First-principles data

According to LAK with a full core hole on r2SCAN geometries, an O atom (neighbours Ga at 1.86 Å (which has 4 O), In at 2.08 Å (5 O), In at 2.09 Å (6 O)) in amorphous oxide with a metal composition of In:Ga:Zn = 2:3:1 (no defects, quench #5, broadening = 1 eV, energy calibrated to expt. ZnO peak) (remark: such values missed their lab check; a learned potential made the glass) has an O K-edge absorption onset at a cross section of 0.25 Mb of 531.73 eV, an O K-edge absorption centroid position in the 528–548 eV window of 538.56 eV, an energy position of peak 1 of 3 in the O K-edge X-ray absorption near-edge structure of 533.8 eV, a hν at the 2nd of 3 O K-edge absorption maxima of 539.7 eV and a hν at O K-edge XAS peak 3 of 3 of 544.9 eV.

At the r2SCAN with a full core hole level, an O atom (neighbours Ga at 1.84 Å (which has 4 O), Ga at 1.89 Å (4 O), Ga at 1.92 Å (4 O)) in a-InGaZnO4 at a low density of 4.75 g/cm³ (no defects, quench #7, broadening = 1 eV, energy calibrated to expt. ZnO peak) (remark: such values missed their lab check; a learned potential made the glass) shows an O K-edge absorption onset at a cross section of 0.25 Mb of 532.92 eV, an O K-edge absorption centroid position in the 528–548 eV window of 538.58 eV and an energy of the absorption maximum in the single-peaked O K-edge spectrum of 536.1 eV.